Calculated properties

Formula	Method	ΔE_f referenced to the same atom in the Si crystal [eV]
Si hopping along O-Si⁴⁺-O at a rough Si(001)/SiO2 interface (around 8: Si-O-Si 128° and 133°) at +0.3% strain	r²SCAN (VASP, on a learned potential's structure)	2.64